Calculated properties

Q: What does RPBE//r2SCAN+rVV10 give for the etch step (*O)3SiF + HF(g) → (*O)2SiF2 + *OH (HF breaking the Si-O back bond, with a neighbouring group of the surface as the proton's relay) on α-quartz SiO2(10-10) with 7.6 vicinal silanols per 100 Å² (supercell cross-section 1.31 nm²) (remark: r2SCAN+rVV10 missed its lab check on barriers)?
A: The E_act (adsorbed reactants → TS) is 2.25 eV, the ETS (relative to separated reactants) is 1.95 eV and the Ea (reverse) is 2.05 eV.

Q: What does RPBE//r2SCAN+rVV10 give for the reaction SiH4(g) → SiH3* + H* (dissociative adsorption; SiH3 goes to the As atom and H to the In atom) at two bonded surface atoms (bare In and bare As) on clean InAs(110) (1.57 nm² cell) (remark: r2SCAN+rVV10 missed its lab check on barriers)?
A: The barrier height referenced to the adsorbed state is 1.36 eV, the TS energy vs. separated reactants is 1.51 eV, the energy barrier of the reverse step is 0.24 eV and the overall activation energy, largest rise from any state to a later one is 1.51 eV.

Task: estimate the rev-vdW-DF2//r2SCAN+rVV10 result for the etch step Cl2(g) → Cl (on its neighbour Ge) + Cl (on the site's own Ge), with the surface's Ge-Ge (the named bond) parted (the first reaction of Cl2 near the Ge-Ge back bond of (*Ge)2GeF2; once the site has reacted with 1 F2) on mono-F-terminated Ge(111), one F per top-layer Ge (1.25 nm^2 surface supercell) (remark: r2SCAN+rVV10 missed its lab check on barriers; an adsorbed atom starts beneath the surface; another bond may react more easily).
Answer: E(TS) − E(adsorbed state) 0.50 eV, ETS relative to the separated reactants 0.32 eV, Eb,rev 1.80 eV and overall energy barrier (largest energy rise from any state to any later state) 0.50 eV

Task: estimate the rev-vdW-DF2//r2SCAN+rVV10 result for the ligand transfer F* + CH3COCl → Cl* + CH3COF, which hands Cl to a top Zr atom (originally bonded to 6 F) on β-ZrF4(100) (1.54 nm² cell) (remark: r2SCAN+rVV10 missed its lab check on barriers; a higher saddle may lie on the way; a lower path may exist).
Answer: E(TS) − E(adsorbed state) 0.96 eV, ETS relative to the separated reactants -0.07 eV, reverse barrier height referenced to the adsorbed products 0.09 eV and Ea,overall (largest rise from any state to a later one, incl. desorption) 1.20 eV

Task: estimate the r2SCAN+rVV10 result for the reaction O-AlEt2* + H2O → O-AlEt(OH)* + C2H6 (co-reactant's ligand exchange; following O-H* + AlEt3 → O-AlEt2* + C2H6; the grafted Al is bonded to two O of the surface) on hydroxylated m-ZrO2(-111) (4.5 bridging OH nm⁻²) (slab area 1.33 nm² per cell) (remark: this method missed its lab check on barriers; a higher saddle may lie on the way; a lower path may exist; the barrier may be largely the molecule's release from another site).
Answer: E_act (adsorbed reactants → TS) 1.64 eV and energy of the transition state with respect to the infinitely separated reactants 0.25 eV

Q: What does r2SCAN+rVV10 give for the reaction Te (adatom) + As (top layer) → Te (top layer) + As (adatom) (an adatom's exchange into the top layer) on clean GaAs (110) facet (periodic surface cell, 1.35 nm²) (remark: not checked against measurements)?
A: The activation energy is 0.78 eV and the energy barrier of the reverse step is 0.51 eV.

Task: estimate the HSE06-D3(BJ)//r2SCAN+rVV10 with a ωB97M-V cluster correction result for the etch step H2O2(g) → H2O (near the surface, with no covalent bond to it) + O (on its neighbour Si and a further Si), with the surface's Si-Si parted (the first reaction of H2O2 near the Ge-Si back bond of (*Si)2(*SiH)GeH) on Si0.5Ge0.5(100)-(2×1) surface, each dimer atom capped by one H (near the site: one Si atom starts bonded to Si at 2.35, Ge at 2.38, Ge at 2.40, Ge at 2.41 Å, 1.22 nm² cell) (remark: r2SCAN+rVV10 missed its lab check on barriers; another bond may react more easily; one random arrangement of the alloy).
Answer: E(TS) − E(adsorbed state) 1.19 eV, ETS relative to the separated reactants 0.93 eV, Eb,rev 6.13 eV and overall energy barrier (largest energy rise from any state to any later state) 1.19 eV

Q: What does RPBE//r2SCAN+rVV10 give for the ligand transfer F* + BCl3 → Cl* + BFCl2, which hands Cl to a top Hf atom (originally bonded to 6 F; already with 2 Cl in place of as many F) on HfF4 (100) surface (1.52 nm^2 surface supercell) (remark: r2SCAN+rVV10 missed its lab check on barriers; other bonds change too)?
A: The E(TS) − E(adsorbed state) is 1.42 eV, the ETS relative to the separated reactants is 1.67 eV, the reverse barrier height referenced to the adsorbed products is 0.70 eV and the Ea,overall (largest rise from any state to a later one, incl. desorption) is 1.67 eV.

Task: estimate the r2SCAN+rVV10 result for the etch step (*N)2(*NH)SiF + HF(g) + H2O(g) → (*N)(*NH)SiF2 + *NH + H2O(g) (HF breaking the Si-N back bond (to *N), with H2O as the proton's relay) on a-Si3N4 surface model with 4.3 NH2 sites and 4.3 NH sites per nm² (reacting Si: initial d(Si-F) = 1.61 Å, d(Si-N) = 1.70, 1.78, 1.82 Å, 1.78 Å bond broken, 1.16 nm² supercell) (remark: this method missed its lab check on barriers; a lower path may exist; its edge-sharing tetrahedra may be unusually reactive; one patch of a glass that a learned potential made; one site of one small amorphous model; the surface is metastable, as it has a lower form).
Answer: E_act (adsorbed reactants → TS) 1.72 eV

Task: estimate the HSE06-D3(BJ)//r2SCAN+rVV10 result for the reaction OH* + N2H4 → NHNH2* + H2O (surface group's replacement) on hexagonal La2O3(0001) hydroxylated to 10.0 OH/nm² (periodic surface cell, 1.20 nm²) (remark: not checked against measurements; the barrier may be largely the molecule's release from another site; the saddle may be that of another motion).
Answer: barrier height referenced to the adsorbed state 1.11 eV, TS energy vs. separated reactants 0.26 eV, Eb,rev referenced to the adsorbed products 0.08 eV and Ea,overall incl. desorption (largest energy increase from any state to a later one) 1.55 eV

Q: What does HSE06-D3(BJ)//r2SCAN+rVV10 give for the reaction NH3(g) → NH2* + H* (dissociative adsorption) at two neighbouring top atoms (bare C and bare C) on diamond (111) (H-terminated apart from the reacting site) (periodic surface cell, 0.88 nm²) (remark: r2SCAN+rVV10 missed its lab check on barriers; a spin crossing wasn't calculated; its electronic state is in doubt)?
A: The barrier height referenced to the adsorbed state is 0.63 eV and the energy barrier of the reverse step is 3.77 eV.

Task: estimate the HSE06-D3(BJ)//r2SCAN+rVV10 result for the ligand transfer Cl* + Htfac → tfac* + HCl (tfac = trifluoroacetylacetonate), which hands tfac to a top Cu atom (originally bonded to 3 Cl) on CuCl (110) surface (1.60 nm^2 surface supercell) (remark: r2SCAN+rVV10 missed its lab check on barriers; no saddle was found; the whole slab distorted, so it may not be the real surface).
Answer: E(TS) − E(adsorbed state) 2.41 eV

Task: estimate the RPBE//r2SCAN+rVV10 result for the etch step *TaBr + *Br → TaBr2(g) (the Ta is an adatom, and takes Br from the terrace) on Ta(110) with 3.3 Br/nm² on the terrace (1.23 nm^2 surface supercell) (remark: not checked against measurements; its electronic state is in doubt; the saddle may be that of another motion).
Answer: activation energy 0.49 eV and reverse barrier height referenced to the adsorbed products 0.14 eV

Q: What does PBE0-D3(BJ) on r2SCAN+rVV10 geometries give for the reaction Zn-O + CH3OH → Zn-OCH3 + H-O of one molecule with one Zn-O bond in InGaZnO4 in non-crystalline form (for the bond with the lowest-lying transition state identified) (remark: barely checked against measurements; a learned potential made the glass; probably about 0.2 eV too low, to judge by coupled cluster on molecules; the search is unsure in glasses with a metal; the molecule may have easier ways to react; a higher saddle may lie on the way; includes the molecule's move from another atom, where it may react more easily)?
A: The ΔE‡ relative to the molecule's lowest minimum beside the bond is 0.02 eV.

Q: What does r2SCAN+rVV10 give for the reaction O-H* + ZnEt2 → O-ZnEt* + C2H6 (first ligand exchange) on amorphous HfO2 with 6.7 OH/nm² (periodic surface cell, 1.19 nm²) (remark: this method missed its lab check on barriers; one patch of a glass that a learned potential made)?
A: The barrier height referenced to the adsorbed state is 0.61 eV, the TS energy vs. separated reactants is -0.45 eV, the Eb,rev referenced to the adsorbed products is 1.79 eV and the Ea,overall incl. desorption (largest energy increase from any state to a later one) is 0.61 eV.

Task: estimate the ωB97M-V//r2SCAN+rVV10 result for the ligand transfer F* + CH3COCl → Cl* + CH3COF, which hands Cl to a top Al atom (originally bonded to 3 O and 3 F) on (0001) surface of fluorinated α-Al2O3, 15.3 F atoms/nm² (1.37 nm^2 surface supercell) (remark: r2SCAN+rVV10 missed its lab check on barriers; a higher saddle may lie on the way; a surface atom is also pulled from its site; the products lie above the transition state; the saddle covers only part of the step).
Answer: E(TS) − E(adsorbed state) 1.63 eV and ETS relative to the separated reactants 1.33 eV

Q: What does r2SCAN+rVV10 give for the reaction CH3* + H* → CH4(g) (recombinative desorption) at the two atoms of the upper terrace's last dimer (Si-CH3 and Si-H) on otherwise clean Si(001)-(2×1) with rebonded SB step edges (periodic surface cell, 4.73 nm²) (remark: this method missed its lab check on barriers; the steps were kept buckled, though a level form with spins is lower in some methods)?
A: The activation energy is 2.83 eV and the Eb,rev referenced to the adsorbed products is 1.14 eV.

Q: What does r2SCAN+rVV10 give for the etch step (*C)3Si• + CH3F(g) → (*C)3SiF + CH3(g) (the dangling bond taking F from CH3F) on 4H-SiC(0001), with one H on each top Si atom (0.98 nm² cell) (remark: this method missed its lab check on barriers; a barrierless path may exist; on the hexagonally stacked one of this polytype's two terraces; semilocal DFT tends to lower or remove radicals' barriers)?
A: The E_act (adsorbed reactants → TS) is 0.57 eV, the ETS (relative to separated reactants) is 0.44 eV and the reverse activation barrier with respect to the adsorbed final state is 2.41 eV.

Task: estimate the rev-vdW-DF2//r2SCAN+rVV10 result for the reaction WF6 → WF5* + F* (dissociative adsorption) on unpassivated GaAs(110) surface (periodic surface cell, 1.35 nm²) (remark: r2SCAN+rVV10 missed its lab check on barriers).
Answer: barrier height referenced to the adsorbed state 0.69 eV, TS energy vs. separated reactants 0.39 eV, energy barrier of the reverse step 0.60 eV and overall activation energy, largest rise from any state to a later one 0.69 eV

Task: estimate the r2SCAN+rVV10 result for the reaction N-TaCl4* + NH2 → N-TaCl3(NH2)* + Cl (ligand's substitution by a radical; following N-H* + TaCl5 → N-TaCl4* + HCl; the grafted Ta is bonded to one N of the surface) on θ-TaN(0001) terminated by a full layer of NH at the sites of the next N layer (periodic surface cell, 0.89 nm²) (remark: not checked against measurements; its electronic state is in doubt).
Answer: barrier height referenced to the adsorbed state 0.37 eV, TS energy vs. separated reactants -0.73 eV, Eb,rev referenced to the adsorbed products 1.01 eV and Ea,overall incl. desorption (largest energy increase from any state to a later one) 2.19 eV

Task: estimate the rev-vdW-DF2//r2SCAN+rVV10 result for the reaction WF6 → WF5* + F* (dissociative adsorption) on monolayer MoS2, with one top S in 16 missing (1.40 nm² cell) (remark: r2SCAN+rVV10 missed its lab check on barriers; the saddle covers only part of the step).
Answer: barrier height referenced to the adsorbed state 1.37 eV, TS energy vs. separated reactants 1.10 eV, energy barrier of the reverse step 0.45 eV and overall activation energy, largest rise from any state to a later one 1.37 eV

Task: estimate the rev-vdW-DF2//r2SCAN+rVV10 result for the reaction TiCl4 → TiCl3* + Cl* (dissociative adsorption) on bare WO3(001) in the monoclinic phase (periodic surface cell, 1.08 nm²) (remark: r2SCAN+rVV10 missed its lab check on barriers).
Answer: barrier height referenced to the adsorbed state 0.41 eV, TS energy vs. separated reactants -0.42 eV, energy barrier of the reverse step 0.11 eV and overall activation energy, largest rise from any state to a later one 0.41 eV

Task: estimate the r2SCAN+rVV10 result for the etch step *SbH + HF(g) → F (on 1 Ga) + *SbH-H (HF splitting its H-F bond; once the site has reacted with 1 HF) on clean (110) facet of GaSb (supercell cross-section 1.58 nm²) (remark: not checked against measurements).
Answer: E_act (adsorbed reactants → TS) 1.05 eV, ETS (relative to separated reactants) 0.33 eV and Ea (reverse) 0.42 eV

Q: What does rev-vdW-DF2//r2SCAN+rVV10 give for the reaction N2H4(g) + H* → N2H3* + H2(g) (exchange with a surface group; the molecule's H atom bonds to the surface group's H atom, and the rest of the molecule stays on the surface) at a surface Al atom on AlN(0001) covered with H (three-quarter H coverage of the outermost atoms, 1.00 nm² cell) (remark: not checked against measurements)?
A: The E_act (adsorbed reactants → TS) is 0.51 eV and the energy of the transition state with respect to the infinitely separated reactants is -2.78 eV.